Computed values

r2SCAN+rVV10 gives CNS2F5 (space group P-1) a formation energy of -1.07 eV/atom.
DFT-r2SCAN predicts that Am2Zr7O16 (space group R-3) has a formation energy of -3.62 eV/atom.
DFT-r2SCAN predicts that monoclinic NbMoS$_3$ (space group P2$_1$/m, monoclinic) has a formation energy of -1.05 eV/atom.
r2SCAN+U gives orthorhombic Mn$_3$TeO$_8$ (space group Cmc2$_1$, orthorhombic) a formation energy of -1.64 eV/atom.
r2SCAN+rVV10 predicts that monoclinic Rb$_2$HgAuI$_6$ (space group C2/m, monoclinic) has a formation energy of -0.79 eV/atom.
r2SCAN+rVV10 gives monoclinic Ba$_2$MgGa$_2$As$_4$ (space group C2/m, monoclinic) a formation energy of -0.90 eV/atom.
r2SCAN+rVV10 predicts that monoclinic LaYScTe$_3$ (space group P2$_1$/m, monoclinic) has a formation energy of -1.50 eV/atom.
r2SCAN+rVV10 predicts that monoclinic C$_6$H$_{18}$F$_4$O$_2$P$_2$Si (space group P2$_1$/c, monoclinic) has a formation energy of -0.91 eV/atom.
DFT-r2SCAN gives tetragonal NaYCr$_2$O$_8$ (space group I-4m2, tetragonal) a formation energy of -2.40 eV/atom.
DFT-r2SCAN predicts that tetragonal Ni$_7$SiAs$_2$P$_2$ (space group I4/mmm, tetragonal) has a formation energy of -0.38 eV/atom.
DFT-r2SCAN predicts that cubic Y$_6$ScS$_8$ (space group Fm-3m, cubic) has a formation energy of -2.33 eV/atom.
DFT-r2SCAN gives tetragonal LaMg$_6$Ga$_2$ (space group P4/mmm, tetragonal) a formation energy of -0.29 eV/atom.
r2SCAN+rVV10 gives monoclinic Ba$_2$In$_2$Sb$_3$ (space group C2/m, monoclinic) a formation energy of -0.81 eV/atom.
DFT-r2SCAN gives tetragonal VMnRh$_2$ (space group P4/mmm, tetragonal) a formation energy of -0.41 eV/atom.
DFT-r2SCAN gives monoclinic ThZrN$_2$Te (space group P2$_1$/m, monoclinic) a formation energy of -1.85 eV/atom.
DFT-r2SCAN predicts that monoclinic Ba$_2$Pt$_2$Al (space group C2/c, monoclinic) has a formation energy of -0.86 eV/atom.
DFT-r2SCAN predicts that tetragonal Sc$_2$MnRu$_5$B$_2$ (space group P4/mbm, tetragonal) has a formation energy of -0.52 eV/atom.
r2SCAN+rVV10 predicts that rhombohedral Y$_8$CAs$_3$Te$_3$ (space group R-3m, rhombohedral) has a formation energy of -1.43 eV/atom.
DFT-r2SCAN predicts that tetragonal Sn$_4$SbAs$_5$ (space group I4/mmm, tetragonal) has a formation energy of -0.02 eV/atom.
DFT-r2SCAN gives monoclinic Sr$_3$Cu$_3$Si (space group C2/m, monoclinic) a formation energy of -0.16 eV/atom.
r2SCAN+U gives tetragonal Ca$_3$Co(SeO$_3$)$_4$ (space group I4$_1$/a, tetragonal) a formation energy of -1.88 eV/atom.
r2SCAN+rVV10 predicts that UBi₂Na₂S₆ (space group #12) has a formation energy of -1.12 eV/atom.
DFT-r2SCAN gives orthorhombic YScCr$_2$B$_8$ (space group Pmc2$_1$, orthorhombic) a formation energy of -0.71 eV/atom.
DFT-r2SCAN predicts that Fe4Ni5Rh2 (space group P-1) has a formation energy of -0.07 eV/atom.
r2SCAN+rVV10 predicts that NaScSnBr6 (space group P-31c) has a formation energy of -1.51 eV/atom.
DFT-r2SCAN predicts that tetragonal Ca$_5$Al$_2$Bi (space group I4/mcm, tetragonal) has a formation energy of -0.48 eV/atom.
r2SCAN+rVV10 gives Rb3U2NpSe6 (space group C2/m) a formation energy of -1.68 eV/atom.
DFT-r2SCAN gives orthorhombic PdCu$_5$Au$_6$ (space group Cmmm, orthorhombic) a formation energy of -0.07 eV/atom.
DFT-r2SCAN predicts that monoclinic NbV$_2$Pd$_8$ (space group C2/m, monoclinic) has a formation energy of -0.32 eV/atom.
DFT-r2SCAN gives orthorhombic Y$_6$Ni$_2$Rh (space group Immm, orthorhombic) a formation energy of -0.36 eV/atom.
r2SCAN+U gives rhombohedral AcBiCr$_2$O$_6$ (space group R3, rhombohedral) a formation energy of -2.52 eV/atom.
r2SCAN+rVV10 gives monoclinic Sr$_5$MnS$_6$ (space group C2/m, monoclinic) a formation energy of -2.19 eV/atom.